Q: What does DFT-PBE give for Al1 Ga1 In2 O6 [R3, rhombohedral] (+1.2% strain applied along the [1-100] axis)?
A: The electron effective mass is 0.21 m_e.

Q: What does DFT-PBEsol give for HfTiO4 [Pmn21] (+3% uniaxial strain along [010], other dimensions held)?
A: The electron effective mass is 1.04 m_e.